Simulation summary

crystal & symmetry & system & functional & remark & result \\
\hline
hexagonal Cr$_{3}$Ir$_{2}$Mn$_{3}$ & P-6m2 & - & SevenNet-l3i5 (machine-learned potential) & - & Hill shear modulus 38.72 GPa; Young's modulus (Voigt–Reuss–Hill average) 110.5 GPa; elastic stiffness c11 282.9 GPa; elastic stiffness c12 248.1 GPa; elastic stiffness c13 199.0 GPa; elastic stiffness c33 426.9 GPa \\
trigonal Na$_{6}$OS$_{5}$ & P31m & - & PBE+D3(BJ) & - & directional harmonic mean hole mass ⟨1/m$_{h}$*⟩⁻¹ 2.231 m_e \\
cubic perovskite Br$_{3}$CsPb & - & - & PBEsol & - & computed direct band gap 1.424 eV \\
Hg3ZnCdSeTe4 & Cm & +0.8% biaxial strain in the (010) plane & PBE & - & strain energy per atom 0.815 meV atom⁻¹; average in-plane stress (σ$_{xx}$ + σ$_{yy}$)/2 (tensile > 0) 0.520 GPa \\
rhombohedral ordered CoGe$_{0.25}$Si$_{0.75}$ & R3 & at 4.5 GPa & r2SCAN & - & atomic volume 10.8 Å³ per atom \\
tetragonal ordered AlP$_{0.75}$As$_{0.25}$ & I-42m & +0.5% biaxial strain in the (001) plane & MACE-MPA-0 (machine-learned potential) & - & atomic volume 21.4 Å³ per atom \\
tetragonal HfO$_{8}$SiZr$_{2}$ & P-4m2 & - & MACE-MPA-0+D3(BJ) (machine-learned potential) & without LO-TO splitting & highest-frequency Γ mode without LO–TO splitting 717 cm-1 \\
trigonal Al$_{4}$Bi$_{2}$PSb & P3m1 & - & r2SCAN & - & K$_{0}$ 54 GPa \\
CuPt-ordered Ga$_{0.5}$Al$_{0.5}$As & - & - & SevenNet-l3i5 (machine-learned potential) & - & atomic volume 23.7 Å³ per atom \\
cubic AgAlCr$_{4}$S$_{8}$ & F-43m & - & MACE-MPA-0 (machine-learned potential) & - & atomic volume 18.6 Å³ per atom \\
orthorhombic Co$_{11}$Ru & Pmm2 & -3% biaxial strain in the (001) plane & r2SCAN & - & electronic density of states near the Fermi level (within about 0.4 eV) 0.865 states/eV per atom; spin polarization P close to the Fermi level -59.19 %; largest atomic spin magnetic moment 1.929 μ_B \\
orthorhombic Ba$_{2}$Lu$_{2}$Mn$_{4}$O$_{11}$ & Cmmm & - & PBE+U & - & largest atomic spin magnetic moment 3.850 μ_B \\